Crystal	Space group	System	Theory	²⁵Mg NQCC [MHz]	N↑ − N↓ in the atom's Voronoi cell [electrons]
MgO	Fm-3m	S on O's site, charge +1, spin 1/2, about D2h symmetry, nucleus: Mg with 6 O at 2.07 to 2.18 Å, 4.73 Å from the atom with the most spin, mean of 4 alike	PBEsol on HSE06 geometries	1.81	0.001